Simulation summary

r2SCAN with HSE06 band edges gives a N vacancy defect (Vac_N) in Li₄Ca₂MgSi₂N₆ (C2/m) (8j site at (0.18, 0.14, 0.25), most favorable growth conditions for the defect) (remark: further charges may be stable) a formation energy at the VBM for charge state -3 of 14.84 eV. r²SCAN gives the PrAlGe(001) surface (I4₁md) (outermost layer a half-occupied layer of Pr, subsurface Al) a workfunction of 3.2 eV. r²SCAN predicts that the YRu₃Si₂(112̄1) surface (P6/mmm) (outermost layer a half-occupied layer of Ru, subsurface YRu₂Si₂) has a workfunction of 4.5 eV. r²SCAN gives the (110) surface of PtSbSe (P213) (ending in Se over Pt2SbSe) a γ_surf of 0.7 J m-2. r2SCAN with HSE06 band edges predicts that S-site N (N_S) in BiGa₂S₄ (P4/nnc) has a ZPL (e⁻ capture at q = 0) of 2.51 eV, a structural relaxation energy after a defect of charge 0 captures an electron of 0.67 eV, a mean energy of the phonons coupled to electron capture by a center of charge 0 of 28 meV, a lower limit of the Huang-Rhys parameter for electron capture at q = 0 of 23.7, a classical ΔE_b for nonradiative electron capture at charge 0 of 1.27 eV and a free-to-bound emission peak (radiative electron capture, initial q = 0) of 1.85 eV. r²SCAN predicts that the MgMn₃Ru₃As₄(101̄0) surface (P6̄m2) (outermost layer Mg, subsurface 2 Ru) has a workfunction of 4.0 eV. r2SCAN+U gives a neutral O vacancy defect (Vac_O) in orthorhombic YTiO₃ (lattice site 8d, (x, y, z) = (0.19, 0.56, 0.69), μ_O at the O-rich limit) a defect formation energy of 6.7 eV. r²SCAN gives the (0001) surface of Lu2CoAl3 (P63/mmc) (ending in half a plane of Lu over Co and, on the other side, ending in half a plane of Lu over 3 Al) an average surface formation energy of 1.90 J m-2 and a mean direction-averaged surface stress (tensile positive) of 1.4 N/m. r2SCAN with HSE06 band edges gives S-site Cl (Cl_S) in HgBeS₂ (Pna2₁) (lattice site 4a (0.11 0.16 0.6), growth environment most favourable for its incorporation) (remark: further charges may be stable) a formation energy at the VBM for charge state +1 of -0.83 eV, a formation energy at the VBM for charge state -1 of 3.89 eV, a formation energy at the VBM for charge state -2 of 6.96 eV and a formation energy at the VBM for charge state -3 of 9.96 eV. r2SCAN+rVV10 with HSE06 band edges gives Sn on Bi's site in alpha-Bi2O2(SeO3) (Aem2) (site 4c at 0.38 0.25 0.47) a transition level ε(+1/−1) measured from the VBM of 2.20 eV and a transition level ε(+1/−1) measured down from the CBM of 1.86 eV. r2SCAN+rVV10 with HSE06 band edges predicts that Mo-site Re (Re_Mo) in 2H-molybdenum diselenide (in the growth limit that most favours this defect) has a formation energy at the VBM for charge state +1 of -0.07 eV, a formation energy at the VBM for charge state 0 of 0.97 eV and a formation energy at the VBM for charge state -1 of 2.31 eV. r²SCAN gives the BaCaZn₂Ge₂(101̄1) surface (P3̄m1) (outermost layer a half-occupied layer of Ca, subsurface Zn) a vertical relaxation of surface calcium (negative towards the centre of the slab) of -0.40 Å.